Simulation summary

compound; symmetry; case; theory; remark; result; experiment
hexagonal Al₄P₂S₃; P6̄m2, #187; -; r2SCAN+D3(BJ); doubtful; density of states within about 0.4 eV of the Fermi energy 0.159 states/eV per atom; -
TiSiO4; I41md; V substituting for Ti, 25% V; r2SCAN meta-GGA; -; "calculated widest gap in the density of states around EF 1.170 eV; calculated E_LUMO − E_HOMO 1.170 eV"; -
trigonal Hf₂Zr₂SnS₁₀; P3̄m1, #164; -; PBE+D3(BJ); -; "calculated widest gap in the density of states around EF 0.774 eV; calculated E_LUMO − E_HOMO 0.774 eV"; -
orthorhombic BN; Fmm2, #42; free-standing 2D crystal, 1 layer; r2SCAN meta-GGA; -; conduction band minimum below the vacuum level 0.80 eV; BN (cubic, F-43m): electron affinity -0.3 eV